Simulation summary

formula & functional & remark & Schottky barrier Φ_n [eV] & Schottky barrier Φ_p [eV] \\
\hline
Pt2Ge3 (100) (Pnma)/YNiSb (110) (F-43m) stack & r2SCAN+rVV10 with HSE06 band edges & this method failed a lab check: a barrier's change between two metals on one substrate & 0.233 & 0.168 \\